DFT results

Ru-Rh-Co-Al compound Ru₂Rh₃CoAl₆ in Pmmm; MACE-MPA-0 (machine-learned potential); lowest zone-center optical phonon frequency (negative if imaginary): 91.86 cm-1
Li-Ir-Sn compound LiIr₂Sn in Fm-3m; optB88-vdW; formation energy from the elements: -0.30 eV per atom